formula  symmetry  functional  result
K2O8PbZr3  No. 160  r2SCAN meta-GGA  mean Bader charge (K) 0.85 e; mean Bader charge (Pb) 1.27 e; mean Bader charge (Zr) 2.62 e; mean Bader charge (O) -1.35 e
C11H16O5  No. 2  r2SCAN+rVV10  mean Bader charge (C) 0.40 e; mean Bader charge (H) 0.11 e; mean Bader charge (O) -1.24 e
AgAuCa4Pd2  No. 166  r2SCAN meta-GGA  mean Bader charge (Ca) 1.35 e; mean Bader charge (Pd) -1.44 e; mean Bader charge (Ag) -1.07 e; mean Bader charge (Au) -1.45 e
Ca2CuP3Pt4  No. 115  r2SCAN meta-GGA  mean Bader charge (Ca) 1.45 e; mean Bader charge (Pt) -0.67 e; mean Bader charge (Cu) 0.19 e; mean Bader charge (P) -0.14 e
K2Np2Se5  Cmce  r2SCAN+rVV10  mean Bader charge (K) 0.81 e; mean Bader charge (Np) 1.87 e; mean Bader charge (Se) -1.07 e
C12H14N4O6  No. 2  r2SCAN+rVV10  mean Bader charge (C) 0.85 e; mean Bader charge (H) 0.17 e; mean Bader charge (O) -1.23 e; mean Bader charge (N) -1.30 e
Be2Cl8CsV  No. 148  r2SCAN+U+rVV10  mean Bader charge (Cs) 0.88 e; mean Bader charge (Be) 1.72 e; mean Bader charge (V) 1.80 e; mean Bader charge (Cl) -0.77 e
BiLa4Sn2  No. 122  r2SCAN meta-GGA  mean Bader charge (La) 1.34 e; mean Bader charge (Sn) -1.86 e; mean Bader charge (Bi) -1.65 e
CoCrRu2  No. 123  r2SCAN meta-GGA  mean Bader charge (Cr) 0.83 e; mean Bader charge (Co) -0.01 e; mean Bader charge (Ru) -0.41 e
AsLaOZn  No. 166  r2SCAN meta-GGA  mean Bader charge (La) 1.99 e; mean Bader charge (Zn) 0.58 e; mean Bader charge (As) -1.19 e; mean Bader charge (O) -1.38 e
Hf2Mn3Ge  R-3m  r2SCAN meta-GGA  mean Bader charge (Hf) 1.18 e; mean Bader charge (Mn) -0.41 e; mean Bader charge (Ge) -1.13 e
Ca2Pd2Pt7Sr  No. 166  r2SCAN meta-GGA  mean Bader charge (Sr) 1.45 e; mean Bader charge (Ca) 1.43 e; mean Bader charge (Pd) -0.18 e; mean Bader charge (Pt) -0.56 e
SrCuAu4Ga2  R-3m  r2SCAN meta-GGA  mean Bader charge (Sr) 1.45 e; mean Bader charge (Cu) 0.35 e; mean Bader charge (Au) -0.73 e; mean Bader charge (Ga) 0.55 e
FeGe2Rh  No. 26  r2SCAN meta-GGA  mean Bader charge (Fe) 0.32 e; mean Bader charge (Rh) -0.47 e; mean Bader charge (Ge) 0.08 e
BaCuZn4  C2/m  r2SCAN meta-GGA  mean Bader charge (Ba) 1.18 e; mean Bader charge (Cu) -0.29 e; mean Bader charge (Zn) -0.22 e
Br12Cs4MnSb2  No. 166  r2SCAN+U+rVV10  mean Bader charge (Cs) 0.87 e; mean Bader charge (Mn) 1.35 e; mean Bader charge (Sb) 1.42 e; mean Bader charge (Br) -0.64 e
Nb2Se3  No. 156  r2SCAN+rVV10  mean Bader charge (Nb) 1.33 e; mean Bader charge (Se) -0.89 e
Ga3Ge  No. 139  r2SCAN meta-GGA  mean Bader charge (Ga) 0.08 e; mean Bader charge (Ge) -0.24 e
CuSe7SiTb3  No. 173  r2SCAN meta-GGA  mean Bader charge (Tb) 1.90 e; mean Bader charge (Cu) 0.27 e; mean Bader charge (Si) 2.24 e; mean Bader charge (Se) -1.17 e
LaBi3Ti3O12  Pc  r2SCAN meta-GGA  mean Bader charge (La) 2.17 e; mean Bader charge (Bi) 1.99 e; mean Bader charge (Ti) 2.31 e; mean Bader charge (O) -1.26 e
HoCo2In  Pmma  r2SCAN meta-GGA  mean Bader charge (Ho) 1.45 e; mean Bader charge (Co) -0.41 e; mean Bader charge (In) -0.63 e
CrIr3Rh  No. 8  r2SCAN meta-GGA  mean Bader charge (Cr) 1.02 e; mean Bader charge (Rh) -0.07 e; mean Bader charge (Ir) -0.32 e
Hf2Si  P-62m  r2SCAN meta-GGA  mean Bader charge (Hf) 1.02 e; mean Bader charge (Si) -2.05 e
Al2IrPd  No. 225  r2SCAN meta-GGA  mean Bader charge (Ir) -2.91 e; mean Bader charge (Pd) -1.33 e; mean Bader charge (Al) 2.12 e